At the PET-MAD-S 1.6 (machine-learned potential) level, Ti2TaGeSi5 in C2 shows a lowest ω_opt(Γ) (< 0 if imaginary) of 135.7 cm^-1.
According to DFT-PBEsol, Cs3Li3P2 in R-3m has a cell volume per atom of 30.7 Å3/atom.